Computed values

1. CuMg2WO6 (P21/c): r²SCAN+U theoretical band gap 2.0 eV
2. La2MnNi3As4 (P-4m2): r2SCAN meta-GGA nearest neighbours (Ni–As) 2.38 Å, nearest neighbours (Mn–As) 2.52 Å, nearest neighbours (La–As) 3.17 Å
3. K2Fe(CO3)2 (C2/m): HSE06 hybrid DFT theoretical band gap 3.9 eV
4. monoclinic Ag$_{3}$PuI$_{2}$Cl$_{6}$ (No. 12): r²SCAN+U states at the Fermi level per eV per atom of its element (Ag 4d) 0.58, states at the Fermi level per eV per atom of its element (Pu 6d) 0.076, states at the Fermi level per eV per atom of its element (Pu 5f) 0.38, states at the Fermi level per eV per atom of its element (I 5p) 1.18, states at the Fermi level per eV per atom of its element (Cl 3p) 0.18
5. monoclinic K$_{4}$Fe$_{2}$O$_{5}$ (No. 14): r²SCAN+U electrons per atom (filled shells, K 3p) 5.9, band centre from the valence band top (filled shells, K 3p) -12.65 eV, electrons per atom (filled shells, Fe 3d) 5.8, band centre from the valence band top (filled shells, Fe 3d) -4.69 eV, electrons per atom (filled shells, O 2p) 5.2, band centre from the valence band top (filled shells, O 2p) -1.76 eV
6. trigonal CaBiSbO$_{6}$ (No. 163): r2SCAN meta-GGA field gradient Vzz (Ca) -0.35 ×10²¹ V/m², field gradient's asymmetry (Ca) 0.00, quadrupole coupling size (Ca) 0.344 MHz, highest NQR line (Ca) 0.074 MHz, field gradient Vzz (Bi) 16.4 ×10²¹ V/m², field gradient's asymmetry (Bi) 0.00
7. orthorhombic CaLaZn$_{3}$ (No. 63): r2SCAN meta-GGA (remark: metallic, and in good metals electrons carry most of the heat) bulk over shear modulus 2.57, longitudinal sound speed 3.51 km/s, transverse sound speed 1.78 km/s, mean sound speed 1.99 km/s, Debye temperature 205 K, minimum lattice thermal conductivity 0.47 W/(m K)
8. tetragonal Mg$_{3}$Ga (No. 139): r2SCAN meta-GGA volume 20 Å³ per atom